With BLYP, we obtain for Mg₃ZrPd₄ (P4/mmm, tetragonal) a density of states within about 0.2 eV of the Fermi energy of 0.537 states/eV per atom.
With optB88-vdW, we obtain for Ru₃Sn₂Si (Cmmm, orthorhombic) a density of states within about 0.2 eV of the Fermi energy of 0.339 states/eV per atom.
With DFT-r2SCAN, we obtain for LaPt₃B (P4mm, tetragonal) a density of states within about 0.2 eV of the Fermi energy of 0.125 states/eV per atom, a Drude plasma energy ħω_p averaged over directions of 3.590 eV, a ħω_p,ab of 3.587 eV, a c-axis Drude plasma frequency of 3.595 eV, a direction-averaged resistivity scaling figure of merit (ρ0λ) of 33.36 10⁻¹⁶ Ω m² and a resistivity–mean free path product in the basal plane of 33.92 10⁻¹⁶ Ω m².
With DFT (LDA), we obtain for MgFePt₂ (P4/mmm, tetragonal) a density of states within about 0.2 eV of the Fermi energy of 0.533 states/eV per atom, an average electron speed at the Fermi level of 4.895 10⁵ m/s, a near-EF spin polarization of -43.10 % and a largest single-site spin moment (m_max) of 2.952 μ_B.
With DFT (LDA), we obtain for AlB2-type ScB2 (P6/mmm) (+3% uniaxial strain along [0001], other dimensions held) a density of states within about 0.2 eV of the Fermi energy of 0.330 states/eV per atom, an average electron speed at the Fermi level of 5.873 10⁵ m/s, a strain energy Es of 10.26 meV atom⁻¹ and a σ (uniaxial, tension positive) of 11.13 GPa.
With DFT-HSE06, we obtain for Y3PBi2 (P-3m1) a density of states within about 0.2 eV of the Fermi energy of 0.145 states/eV per atom, a Hill shear modulus of 41.14 GPa, a modulus of elasticity (Hill average) of 102.6 GPa, an elastic stiffness c11 of 115.6 GPa, an elastic stiffness c12 of 36.32 GPa and an elastic stiffness c13 of 48.29 GPa.
Calculations on MoCuNi2 (I4/mmm) with DFT-r2SCAN yield a density of states within about 0.2 eV of the Fermi energy of 1.101 states/eV per atom, an average electron speed at the Fermi level of 1.991 10⁵ m/s, a Drude plasma energy ħω_p averaged over directions of 3.587 eV, a ħω_p,ab of 3.625 eV, a direction-averaged resistivity scaling figure of merit (ρ0λ) of 8.989 10⁻¹⁶ Ω m² and a resistivity–mean free path product in the basal plane of 9.136 10⁻¹⁶ Ω m².
Calculations on Bi₂AsN (P4/mmm, tetragonal) (fixed Y₂AsN cell) with PBEsol+SOC yield a density of states within about 0.2 eV of the Fermi energy of 0.240 states/eV per atom.
Calculations on FeCo₂NiN (P4/mmm, tetragonal) (fixed FeCo₂PdN cell) with PBEsol+SOC yield a density of states within about 0.2 eV of the Fermi energy of 1.057 states/eV per atom, a largest single-site spin moment (m_max) of 2.620 μ_B and a maximum on-site orbital magnetic moment (absolute value) of 0.068 μ_B.
Experiment gives unstrained VPt3 (phase not stated) an ordered moment of 1 μB (for V, 1.7 K, atomically ordered). With r²SCAN+SOC, we obtain for D022 VPt₃ (I4/mmm, tetragonal) (+1.5% [110] uniaxial strain) a density of states within about 0.2 eV of the Fermi energy of 0.801 states/eV per atom, a largest single-site spin moment (m_max) of 1.315 μ_B and a maximum on-site orbital magnetic moment (absolute value) of 0.060 μ_B.
With r²SCAN+rVV10, we obtain for Zr₂AgAuZn₂ (P6̄m2, hexagonal) (at p = 5 GPa) a density of states within about 0.2 eV of the Fermi energy of 0.512 states/eV per atom.
Calculations on TaTe2 (P63/mmc) (on the lattice of VTe2) with rVV10 yield a density of states within about 0.2 eV of the Fermi energy of 0.828 states/eV per atom.
With DFT-HSE06, we obtain for Ti₂CN (I4₁/amd, tetragonal) a density of states within about 0.2 eV of the Fermi energy of 0.237 states/eV per atom.
Calculations on CaGa₆ (P4/mmm, tetragonal) (fixed SrGa₆ cell) with r²SCAN+SOC yield a density of states within about 0.2 eV of the Fermi energy of 0.302 states/eV per atom.
Calculations on SrCu (R-3m) (-1% uniaxial strain along [0001]) with DFT-HSE06 yield a density of states within about 0.2 eV of the Fermi energy of 0.463 states/eV per atom, an average electron speed at the Fermi level of 6.091 10⁵ m/s, a strain energy Es of 0.276 meV atom⁻¹ and a σ (uniaxial, tension positive) of -0.316 GPa.
Measurements on unstrained MnAlGe (Cu2Sb type, P4/nmm) find an ordered moment of 1.7 μB (for Mn, M(I) site). With PBEsol+SOC, we obtain for C38-type manganese aluminum germanide (+2% [001] uniaxial strain, lateral dimensions fixed) a density of states within about 0.2 eV of the Fermi energy of 0.412 states/eV per atom, a largest single-site spin moment (m_max) of 2.208 μ_B and a maximum on-site orbital magnetic moment (absolute value) of 0.023 μ_B.